Computed values

## macedonite (PbTiO₃), +1.5% uniaxial strain along [110]
GGA-PBEsol results
remark: doubtful
static permittivity: 128
observed: unstrained PbTiO3 (tetragonal perovskite, P4mm): static permittivity 200 (298 K)

## cubic perovskite CaMnO₃
DFT-LDA results
remark: not the ground state
density: 4.760 g/cm³
mean distance to the nearest neighbour: 1.993 Å
lattice constant a: 3.681 Å
shortest distance from Mn to another atom: 1.841 Å

## ordered MnZr₀.₅Ti₀.₅O₃ [R3], +1.2% biaxial strain in the (0001) plane
mBJ results
remark: not the ground state
net moment: 1.0 μB per atom

## ordered TlCl₀.₅Br₀.₅ [P4/mmm]
GGA-PBEsol results
mean electron mass: 0.33 electron masses